Computed values

According to r2SCAN meta-GGA, SrGaPO [#186] has a largest Pockels coefficient of 2.12 pm/V, a largest n3r of 21.1 pm/V and a largest n3r over the permittivity along the field of 2.05 pm/V.

According to HSE06 + spin-orbit coupling, electrons in MgZnS2 [P-4m2] has a Seebeck coefficient at 300 K (doping 1e+18 per cm³) of -307 μV/K, a Seebeck coefficient at 300 K (doping 1e+19 per cm³) of -131 μV/K and a Seebeck coefficient at 300 K (doping 1e+20 per cm³) of -35 μV/K.

According to HSE06 hybrid DFT, SrSe3 [#113] has an electronic permittivity of 7.48, a refractive index of 2.73, a birefringence of 0.047, a reflectance below the gap of 0.216 and an electronic polarisability of 16.7 Å³ per formula unit.

According to r2SCAN meta-GGA, Ba(BF4)(PF6) [#189] has a powder d of 0.03 pm/V, a largest d with pump and harmonic polarised alike of 0.04 pm/V and a Miller ratio of 0.042 pm/V.

According to r2SCAN meta-GGA, Gd2Ti4O11 [#15] has an energy above hull of 0.0 meV/atom, a cohesive energy of 6.92 eV/atom and a density of 5.61 g/cm³.

According to r2SCAN meta-GGA, Ba3Si6O12N2 [P-3] has a mean linear thermal expansion (1000 K) of 10.8 ppm/K.

According to HSE06 + spin-orbit coupling, electron transport in SbO2 (antimony dioxide) [#52] has a Seebeck coefficient at 300 K (doping 1e+18 per cm³) of -523 μV/K, a Seebeck coefficient at 300 K (doping 1e+19 per cm³) of -326 μV/K, a Seebeck coefficient at 300 K (doping 1e+20 per cm³) of -142 μV/K and a Seebeck coefficient at 300 K (doping 1e+21 per cm³) of -32 μV/K.

According to r2SCAN meta-GGA, trippkeite copper(II) metaarsenite has a rms displacement along one axis at 0 K (Cu) of 0.046 Å, a rms displacement along one axis at 0 K (As) of 0.045 Å and a rms displacement along one axis at 0 K (O) of 0.065 Å.

At the r2SCAN+rVV10 level, ZnGeF4 [#2] shows an isochoric specific heat at 298 K of 0.608 J/(g K).

According to r2SCAN meta-GGA, Ca3Al2P4 [C2/c] has an electron Frohlich coupling of 1.35, an electron polaron binding of 50 meV, an electron polaron mass of 1.2 m_e, a hole Frohlich coupling of 0.897, a hole polaron binding of 33 meV and a hole polaron mass of 0.48 m_e.

According to r2SCAN meta-GGA, orthorhombic lanthanum copper oxide has a highest mode slope of 11.8 cm-1/GPa, a highest mode Gruneisen parameter of 2.35, a least Gruneisen parameter of modes from 50 cm-1 of -3.13 and a bulk modulus of 131 GPa. In experiments on it, the bulk modulus is 114.5 GPa (polycrystal, 298 K, high-density powder samples).

At the r2SCAN meta-GGA level, Ba2CrN3 [P-1] (at 300 K) shows a lattice thermal conductivity (a) of 2.5 W/(m K), a lattice thermal conductivity (b) of 3.0 W/(m K) and a lattice thermal conductivity (c) of 3.1 W/(m K).

According to r2SCAN+rVV10, AgIn2AsSe2 [#119] has a mean phonon frequency (Ag) of 74 cm-1, a mean phonon frequency (In) of 120 cm-1, a mean phonon frequency (As) of 177 cm-1 and a mean phonon frequency (Se) of 145 cm-1.

According to HSE06 + spin-orbit coupling, holes in Bi2OSe2 [Cmc21] has a Seebeck coefficient at 300 K (doping 1e+18 per cm³) of 462 μV/K, a Seebeck coefficient at 300 K (doping 1e+19 per cm³) of 272 μV/K, a Seebeck coefficient at 300 K (doping 1e+20 per cm³) of 115 μV/K and a Seebeck coefficient at 300 K (doping 1e+21 per cm³) of 48 μV/K.

At the r2SCAN meta-GGA level, aluminate sodalite Cd4Al6O12Te shows a Frohlich coupling (hole) of 11 and a Frohlich coupling (electron) of 1.7.

According to r2SCAN + spin-orbit coupling, hole transport in RbVO2(SeO4)·3H2O [#4] (remark: The holes are so heavy that they may hop rather than move in bands, which the calculation assumes) has a Seebeck coefficient at 900 K (doping 1e+18 per cm³) of 820 μV/K, a Seebeck coefficient at 900 K (doping 1e+19 per cm³) of 622 μV/K, a Seebeck coefficient at 900 K (doping 1e+20 per cm³) of 423 μV/K and a Seebeck coefficient at 900 K (doping 1e+21 per cm³) of 224 μV/K.